First-principles data

compound	system	theory	remark	result
amorphous oxide with a metal composition of In:Ga:Zn = 4:1:1	O atom (bonded to 3 In; 1.95 Å from the defect) at interstitial H (charge +1; as a hydroxyl; nearest metals In at 2.7 Å, In at 2.7 Å, In at 2.8 Å, In at 3.0 Å and In at 3.1 Å)	DFT (r2SCAN)	not checked against measurements; a learned potential made the glass; the structure isn't a minimum in HSE06; includes a lasting rearrangement of the glass; without the cell's charged background, about 0.2 eV higher per unit of positive charge; with the core hole its sign may differ	initial-state O 1s core-level binding energy shift relative to the O average in the defect-free film -0.05 eV; defect-induced initial-state shift in the O 1s binding energy of the same atom -0.11 eV
InGaZnO₄ with an amorphous structure	O atom (bonded to 3 In and 1 Zn; 3.87 Å from the defect) at an O vacancy (charge 0; the missing O was bonded to 1 In and 3 Zn; nearest metals Zn at 1.7 Å, Zn at 1.9 Å, In at 2.0 Å, Zn at 2.5 Å and Ga at 3.5 Å)	DFT (r2SCAN)	not checked against measurements; a learned potential made the glass; it may ionize in a larger cell; with the core hole its sign may differ	initial-state O 1s core-level binding energy shift relative to the O average in the defect-free film -0.26 eV; defect-induced initial-state shift in the O 1s binding energy of the same atom 0.06 eV
amorphous oxide with a metal composition of In:Ga:Zn = 2:1:2	O atom (bonded to 2 In, 1 Ga and 1 Zn; 3.23 Å from the defect) at interstitial H (charge +1; as a hydroxyl; nearest metals In at 2.5 Å, Zn at 2.7 Å, In at 2.8 Å, Ga at 2.9 Å and In at 3.1 Å)	DFT (r2SCAN)	not checked against measurements; a learned potential made the glass; without the cell's charged background, about 0.2 eV higher per unit of positive charge; with the core hole its sign may differ	initial-state O 1s core-level binding energy shift relative to the O average in the defect-free film 0.12 eV; defect-induced initial-state shift in the O 1s binding energy of the same atom 0.17 eV
amorphous oxide with a metal composition of In:Ga:Zn = 2:1:1	O atom (neighbours Ga at 1.82 Å (which has 4 O), In at 2.10 Å (5 O), In at 2.17 Å (6 O)), quenched structure 5, no defects	DFT (r2SCAN)	not checked against measurements; a learned potential made the glass	initial-state O 1s core-level binding energy shift relative to the O average in the defect-free film -0.01 eV